First-principles data

Formula  Space group  Functional  Remark  Highest optical phonon frequency at Γ [cm-1]
Sb2Te2S  R-3m  r²SCAN+rVV10  without LO-TO splitting  208
Sc$_{2}$SiO$_{5}$ (scandium monosilicate)  I4$_{1}$/amd  r2SCAN meta-GGA  without LO-TO splitting  966
CoMnS$_{2}$  P-4m2  r²SCAN+rVV10  has imaginary modes; without LO-TO splitting  327
Ag$_{2}$(NO$_{3}$)Br  Pnma  r2SCAN meta-GGA  has imaginary modes; without LO-TO splitting  1409
Cu$_{2}$MnSiS$_{4}$  I-42m  r2SCAN meta-GGA  without LO-TO splitting  497
SrSnTe$_{2}$  P4/mmm  r²SCAN+rVV10  has imaginary modes; without LO-TO splitting  150
AlRhF$_{6}$  R-3  r2SCAN meta-GGA  without LO-TO splitting  658
Sr$_{2}$PbZrO$_{6}$  P2$_{1}$/c  r2SCAN meta-GGA  without LO-TO splitting  712
Cu2Sb-type MnAlGe  P4/nmm  r2SCAN meta-GGA  without LO-TO splitting  345
ZrRhAs  F-43m  r2SCAN meta-GGA  without LO-TO splitting  222
La$_{3}$AgGeTe$_{7}$  P6$_{3}$  r²SCAN+rVV10  without LO-TO splitting  245
AcHgIO$_{6}$  P312  r2SCAN meta-GGA  has imaginary modes; without LO-TO splitting  708
monoclinic MnC6O2N6H8  #12  r²SCAN+rVV10  has imaginary modes; without LO-TO splitting  3391
CsHSO4  P21/c  r2SCAN meta-GGA  without LO-TO splitting  2911
PtSn$_{3}$S$_{8}$  R-3m  r²SCAN+rVV10  without LO-TO splitting  337
NdBi$_{2}$O$_{4}$I  P4/mmm  r2SCAN meta-GGA  without LO-TO splitting  514
Nb$_{2}$RuPtSn$_{2}$  I-42d  r2SCAN meta-GGA  without LO-TO splitting  238
Mn(C$_{4}$H$_{4}$N$_{2}$)$_{2}$(SeCN)$_{2}$  C2/m  r²SCAN+rVV10  without LO-TO splitting  3192
Sr$_{2}$SbH  P4/nmm  r²SCAN+rVV10  without LO-TO splitting  948
PrCuAl$_{3}$  I4mm  r2SCAN meta-GGA  without LO-TO splitting  339
Bi$_{2}$(SeO$_{3}$)$_{2}$(SeO$_{4}$)  C2/c  r2SCAN meta-GGA  without LO-TO splitting  879
NiSO$_{4}$ (nickelous sulfate)  Cmcm  r²SCAN+U  without LO-TO splitting  1264
Sr$_{3}$LaAl$_{3}$TaO$_{12}$  Amm2  r2SCAN meta-GGA  has imaginary modes; without LO-TO splitting  852
NaY(SO4)2  P21/m  r2SCAN meta-GGA  without LO-TO splitting  1288
NiCo$_{3}$O$_{8}$  R-3m  r²SCAN+U+rVV10  without LO-TO splitting  650
Dy(HCO$_{2}$)$_{3}$ (dysprosium(III) formate)  R3m  r2SCAN meta-GGA  without LO-TO splitting  3069
SrPdF$_{4}$  I4/mcm  r2SCAN meta-GGA  without LO-TO splitting  510
perovskite strontium tin oxide  Pnma  r2SCAN meta-GGA  without LO-TO splitting  750
C$_{4}$H$_{11}$GaN$_{2}$S$_{2}$  P2$_{1}$/c  r²SCAN+rVV10  without LO-TO splitting  3333
Li$_{3}$AuS$_{2}$  Ibam  r2SCAN meta-GGA  without LO-TO splitting  406
VCo$_{2}$Ni  R-3m  r2SCAN meta-GGA  without LO-TO splitting  319
BaMg$_{2}$O$_{3}$  Immm  r2SCAN meta-GGA  without LO-TO splitting  526